Au1 Bi4 Rh1 (C2/c) / r2SCAN+rVV10 / small-sphere absorption in water over the 400–700 nm range: 11 μm²/μm³ / small-sphere absorption in water over the 700–1350 nm range: 4.2 μm²/μm³
Ti6PdSn2 (P-62m) / r2SCAN / plasma frequency: 2.01 eV / rms Fermi velocity ⟨v_F²⟩^(1/2): 2.02 ×10⁵ m/s / ρλ: 28.3 ×10⁻¹⁶ Ω m² / ħω_p,min: 1.10 eV / ω$_{p}$,max: 3.11 eV / best-axis ρλ: 12.8 ×10⁻¹⁶ Ω m²
ZrMnRu2 (P4/mmm) / r2SCAN / saturation magnetization: 0.66 T / spin polarisation at the Fermi level: 49 %
Rh1 Ta1 Zn1 (P6$_{3}$/mmc) / r2SCAN / small-sphere absorption in water over the 400–700 nm range: 11 μm²/μm³ / small-sphere absorption in water over the 700–1350 nm range: 4.8 μm²/μm³
Mn1 O7 Te1 V2 (P$\bar{1}$) / r2SCAN+U / local magnetic moment on Mn: 4.11 μ_B
N5 U4 Yb1 (R$\bar{3}$m) / r2SCAN / local magnetic moment on Yb: 0.41 μ_B
Al1 Hf1 Zr1 (P6$_{3}$/mmc) / r2SCAN / imaginary dielectric function ε$_{2}$ (interband only) at 0.5 eV: 23 / imaginary dielectric function ε$_{2}$ (interband only) at 0.75 eV: 21 / imaginary dielectric function ε$_{2}$ (interband only) at 1 eV: 31 / imaginary dielectric function ε$_{2}$ (interband only) at 1.25 eV: 25 / imaginary dielectric function ε$_{2}$ (interband only) at 1.5 eV: 24 / imaginary dielectric function ε$_{2}$ (interband only) at 2 eV: 19
Ac1 I1 In1 O6 (P312) / r2SCAN / mean Bader charge on indium atoms: 1.98 e / mean Bader charge on actinium atoms: 2.42 e / mean Bader charge on iodine atoms: 2.98 e / mean Bader charge on oxygen atoms: -1.23 e
B2 C1 Nd1 Ni2 (I4/mmm) / r2SCAN / bare conduction-electron plasma energy E$_{p}$: 4.64 eV / smallest principal Drude plasma energy ħω_p: 3.77 eV / solar-weighted absorptance of an optically thick sample: 46 % / light transmittance τ$_{v}$ of a 10 nm layer: 23 % / average interband contribution to Im(ε) in the 800–2500 nm range: 12
Ca3Pt2Ge4 (C2/m) / r2SCAN / small-sphere absorption in water over the 400–700 nm range: 17 μm²/μm³ / small-sphere absorption in water over the 700–1350 nm range: 5.6 μm²/μm³
TiPd5Sn (P4/mmm), 119Sn Mössbauer spectrum / r2SCAN / Sn Mössbauer shift δ (w.r.t. CaSnO$_{3}$ or SnO$_{2}$): 1.68 mm/s / quadrupolar splitting for Sn: 0.66 mm/s / main component V$_{zz}$ of the EFG tensor at Sn: -7.98 ×10²¹ V/m² / Sn quadrupolar asymmetry parameter η$_{Q}$: 0.00
potassium silver nitrate (P2$_{1}$/c) / r2SCAN / ∂E$_{g}$/∂p: -48.5 meV/GPa / calculated dE_g/d ln V: 1.21 eV / calculated slope of the minimum direct gap vs. ln(V/V$_{0}$): 1.21 eV / incompressibility K: 24.9 GPa
RhPdPt2 (P4/mmm) / r2SCAN / plasma frequency: 6.78 eV / rms Fermi velocity ⟨v_F²⟩^(1/2): 4.76 ×10⁵ m/s / ρλ: 5.89 ×10⁻¹⁶ Ω m² / ħω_p,min: 6.08 eV / ω$_{p}$,max: 7.11 eV / best-axis ρλ: 5.37 ×10⁻¹⁶ Ω m²
beta-TiBr3 (P63/mcm) / r2SCAN+U+rVV10 / electron DOS mass m$_{de}$: 14 m₀ / effective conduction band density of states (300 K): 1.3e+21 cm⁻³ / splitting between the lowest CB and the next like-spin CB: 0.00 eV / hole mass: 2.7 m₀ / DOS effective mass m*$_{DOS}$ (holes): 5.9 m₀ / valence-band effective DOS at 300 K: 3.6e+20 cm⁻³
Rb2MnSnBr6 (Fm-3m) / r2SCAN+U+rVV10 shifted to the HSE06 gap / long-wavelength refractive index: 2.02 / ε$_{inf}$: 4.07 / optical constant n at 589 nm: 2.14 / ν$_{d}$: 9.4 / lowest photon energy with direct absorption coefficient α$_{dir}$ ≥ 1 μm⁻¹: 3.00 eV / calculated blueshift of the absorption onset from the bandgap: 0.30 eV
Sc2 Sn1 Y1 (Cmcm), 119Sn Mössbauer parameters / r2SCAN / Sn Mössbauer shift δ (w.r.t. CaSnO$_{3}$ or SnO$_{2}$): 1.71 mm/s / quadrupolar splitting for Sn: -0.07 mm/s / main component V$_{zz}$ of the EFG tensor at Sn: 0.78 ×10²¹ V/m² / Sn quadrupolar asymmetry parameter η$_{Q}$: 0.55